According to DD-PBE0 on HSE06 geometries, the aluminum–nitrogen complex (Al(Hf)–N(O)) in hafnium oxide (space group #29) (charge +3, spin 1/2, on the O site with 3 Hf at a mean 2.10 Å, about C1 symmetry, nucleus: Hf with 7 O at 2.08 to 2.28 Å, 3.01 Å from the atom with the most spin) (remark: the electron may be partly the host's own) has a N↑ − N↓ in the atom's Voronoi cell of 0.002 electrons.
According to r2SCAN on HSE06 geometries, the nitrogen–sulfur complex (N(C)–S(C)) in 4H-silicon carbide (4H polytype, charge 0, spin 1/2, on the hexagonal site of C and the quasi-cubic site of C, about Cs symmetry, nucleus: C with 4 Si at 1.89 to 1.90 Å, 3.56 Å from the atom with the most spin) (remark: probably depends on the cell's size) has a N↑ − N↓ in the atom's Voronoi cell of 0.006 electrons.